{"compound": "W3Se2S4", "space_group": "P3m1", "method": "r²SCAN+SOC", "remark": "The undoped crystal's own electrons and holes change the coefficient by 10 μV/K or more up to 10¹⁹ per cm³ at 900 K, and the second set's often at heavier doping and lower temperature too. Those values hang on the gap, and on giving electrons and holes the same relaxation time. r2SCAN usually makes a gap too narrow. HSE06 gives these bands a gap of 1.06 eV", "undoped carriers of each sign (600 K) [per cm³]": 3.2e+16, "undoped carriers of each sign (900 K) [per cm³]": 8e+17}
{"compound": "TmAgSn", "space_group": "P6_3mc", "method": "HSE06", "undoped carriers of each sign (300 K) [per cm³]": 4.6e+20, "undoped carriers of each sign (600 K) [per cm³]": 4.8e+20, "undoped carriers of each sign (900 K) [per cm³]": 5.1e+20}
{"compound": "TaS4", "space_group": "C2/c", "method": "r²SCAN+SOC", "remark": "The undoped crystal's own electrons and holes change the coefficient by 10 μV/K or more up to 10¹⁸ per cm³ at 600 K and up to 10¹⁹ at 900 K, and the second set's often at heavier doping and lower temperature too. Those values hang on the gap, and on giving electrons and holes the same relaxation time. r2SCAN usually makes a gap too narrow. HSE06 gives these bands a gap of 1.29 eV", "undoped carriers of each sign (600 K) [per cm³]": 2.9e+17, "undoped carriers of each sign (900 K) [per cm³]": 4.8e+18}
{"compound": "TaSb2", "space_group": "C2/m", "method": "r²SCAN+SOC", "remark": "The undoped crystal's own electrons and holes change the coefficient by 10 μV/K or more up to 10²⁰ per cm³ at 300 K, up to 10²¹ at 600 K and up to 10²¹ at 900 K, and the second set's often at heavier doping and lower temperature too. Those values, of which some even have their sign reversed, hang on the overlap, and on giving electrons and holes the same relaxation time. HSE06 gives these bands no gap", "undoped carriers of each sign (300 K) [per cm³]": 2.3e+20, "undoped carriers of each sign (600 K) [per cm³]": 2.8e+20, "undoped carriers of each sign (900 K) [per cm³]": 3.6e+20}
{"compound": "BaCaMgSb2", "space_group": "Cmc2_1", "method": "HSE06+SOC", "undoped carriers of each sign (300 K) [per cm³]": 2.5e+13, "undoped carriers of each sign (600 K) [per cm³]": 3.7e+16, "undoped carriers of each sign (900 K) [per cm³]": 5.9e+17}
{"compound": "BeSiSb2", "space_group": "I-42d", "method": "r²SCAN+SOC", "remark": "The undoped crystal's own electrons and holes change the coefficient by 10 μV/K or more up to 10¹⁸ per cm³ at 600 K and up to 10¹⁹ at 900 K, and the second set's often at heavier doping and lower temperature too. Those values hang on the gap, and on giving electrons and holes the same relaxation time. r2SCAN usually makes a gap too narrow. HSE06 gives these bands a gap of 0.73 eV", "undoped carriers of each sign (300 K) [per cm³]": 1.8e+15, "undoped carriers of each sign (600 K) [per cm³]": 4e+17, "undoped carriers of each sign (900 K) [per cm³]": 3.4e+18}
{"compound": "L12 YAl3", "method": "r²SCAN+SOC", "remark": "The undoped crystal's own electrons and holes change the coefficient by 10 μV/K or more up to 10²¹ per cm³ at 300 K, up to 10²¹ at 600 K and up to 10²¹ at 900 K, and the second set's often at heavier doping and lower temperature too. Those values, of which some even have their sign reversed, hang on the overlap, and on giving electrons and holes the same relaxation time. r2SCAN can close a real gap. HSE06 gives these bands no gap", "undoped carriers of each sign (300 K) [per cm³]": 5.5e+21, "undoped carriers of each sign (600 K) [per cm³]": 5.5e+21, "undoped carriers of each sign (900 K) [per cm³]": 5.5e+21}
{"compound": "Tl2HgSnTe4", "space_group": "I-42m", "method": "HSE06+SOC", "undoped carriers of each sign (300 K) [per cm³]": 4.9e+15, "undoped carriers of each sign (600 K) [per cm³]": 5.7e+17, "undoped carriers of each sign (900 K) [per cm³]": 4.1e+18}